DFT results

DFT (PBE) gives ordered Cd0.25Mg0.75O in Cm, monoclinic an avg. NN distance at the Mg site (4 neighbors) of 2.013 Å. DFT (PBE) gives MgO2Sn in Pm, monoclinic an avg. NN distance at the Mg site (4 neighbors) of 2.015 Å.